Calculated properties

Compound, System, Method, Remark, ⁶⁷Zn NQCC (C_Q) [MHz]
a-InGaZnO4 model prepared by cooling at 270 K/ps, "Zn atom (bonded to 4 O; 3.68 Å from the defect) at an O vacancy (charge 0; the missing O was bonded to 1 In, 1 Ga and 1 Zn; nearest metals Ga at 1.6 Å, In at 2.4 Å, Zn at 2.5 Å, Zn at 2.8 Å and In at 3.0 Å)", HSE06 on r²SCAN geometries, such values missed their lab check; a learned potential made the glass; it may ionize in a larger cell, 19.3